| Crystal | Symmetry | Case | Functional | Remark | Substitutional energy [eV] |
|---|---|---|---|---|---|
| Ba2SrIn2As4 | P-1 | Ge substituting for As (3-fold site), 1 in 16 | DFT (r2SCAN) | - | 1.3 |
| In<sub>4</sub>AlP<sub>3</sub>As<sub>2</sub> | Cm | Ge substitutional on As, 1 out of 6 | DFT (r2SCAN) | doubtful | 1.7 |
| rock-salt InP | Fm-3m | Al substitutional on In, 1 out of 16 | DFT-PBEsol | - | -0.5 |
| Tl2PtCl4Br2 | I4/mmm | Bi substituting for Pt, 1 in 4 | DFT (r2SCAN) | - | -0.5 |
| MnAl<sub>6</sub> | Cmcm | In substitutional on Mn, 1 out of 4 | SevenNet-0 (machine-learned potential) | - | 2.7 |
| AlB2-type ZrB2 | P6/mmm | W substituting for Zr, 1 in 8 | hybrid DFT (HSE06) | - | 2.9 |
| V<sub>4</sub>C<sub>2</sub>PS | P-6m2 | B substitutional on C, 1 out of 8 | DFT (r2SCAN) | - | 0.1 |
| GaAl<sub>5</sub>P<sub>6</sub> | P31m | Si substitutional on P (site 2 of 3), 1 out of 18 | r²SCAN+D3(BJ)-ATM | - | 3.1 |
| InGaAlAs<sub>3</sub> | C2 | Sn substitutional on As (next to 1 Al, 1 Ga and 2 In), 1 out of 18 | MACE-MPA-0 (machine-learned potential) | - | 1.2 |
| InGa4BAs6 | P-4m2 | Pb substituting for In, 1 in 4 | PET-OMAD-S (machine-learned potential) | - | 1.2 |
| antifluorite Li<sub>2</sub>O | - | Si substitutional on O, 1 out of 16 | SCAN | doubtful: it includes the strain energy of another functional's geometry | 11.3 |
| In4NAs3 | P21 | Pb substituting for In (site 2 of 4), 1 in 16 | PET-MAD-S 1.6 (machine-learned potential) | - | 0.3 |
| PtTe | R-3m | Cl substitutional on Te, 1 out of 14 | HSE06+D3(BJ) | - | 0.7 |
| Ti<sub>2</sub>Pd<sub>2</sub>InSb | Fdd2 | Sn substitutional on In, 1 out of 4 | MACE-MPA-0 (machine-learned potential) | - | -0.6 |
| ordered Cd<sub>0.5</sub>Zn<sub>0.5</sub>O | P2 | In substitutional on Cd (site 2 of 2), 1 out of 6 | BEEF-vdW | - | -0.6 |
| K2NiF4-type Ca<sub>2</sub>SiO<sub>4</sub> | - | W substitutional on Ca, 1 out of 10 | vdW-DF2 | doubtful: it includes the strain energy of another functional's geometry | 9.5 |